Calculated properties

When gaseous IrBr3 (name: iridium tribromide) is calculated with ωB97M-V//ωB97X-D3(BJ), the Ir 5d character of the vertically ionized orbital is 64 %, the Br 4p character of the vertically ionized orbital is 36 % and the √⟨r²⟩ of the orbital emptied upon vertical ionization is 1.7 Å.
When gaseous Ir(OMe)3 (name: trimethoxoiridium) is calculated with ωB97M-V//ωB97X-D3(BJ), the Ir 5d character of the vertically ionized orbital is 68 %, the Ir 6s character of the vertically ionized orbital is 23 %, the O 2p character of the vertically ionized orbital is 5 % and the √⟨r²⟩ of the orbital emptied upon vertical ionization is 1.4 Å.
We ran ωB97M-V//ωB97X-D3(BJ) on gaseous Ir(C2H4)2 (name: bis(ethylene)iridium) and found that its Ir 5d character of the vertically ionized orbital is 63 %, its Ir 6s character of the vertically ionized orbital is 28 %, its C 2p character of the vertically ionized orbital is 9 % and its √⟨r²⟩ of the orbital emptied upon vertical ionization is 1.4 Å.
When gaseous Ir(Me-amd)(cod) (name: (1,5-cyclooctadiene)(N,N'-dimethylacetamidinato)iridium) is calculated with ωB97M-V//ωB97X-D3(BJ), the Ir 5d character of the vertically ionized orbital is 77 %, the Ir 6s character of the vertically ionized orbital is 9 %, the N 2p character of the vertically ionized orbital is 5 %, the C 2p character of the vertically ionized orbital is 4 % and the √⟨r²⟩ of the orbital emptied upon vertical ionization is 1.4 Å.